Computed values

C$_{16}$H$_{10}$HgN$_{4}$O$_{2}$ (P$\bar{1}$, no. 2) by r2SCANh => calculated min. direct gap 2.690 eV
In$_{3}$Ga$_{3}$N$_{5}$As (P3m1, no. 156) by DFT-r2SCAN => lattice parameter a 3.490 Å, c 17.33 Å, mass density 6.347 g/cm³, mean nearest-neighbour distance 2.074 Å
intermetallic Nb$_{2}$VAu$_{2}$ (I4/mmm, no. 139) by DFT-PBEsol => formation energy per atom -0.14 eV/atom
intermetallic Sc$_{4}$Pt$_{3}$In (R$\bar{3}$m, no. 166) by DFT-HSE06 => DOS near E$_{F}$ (about ±0.2 eV) 0.455 states/eV per atom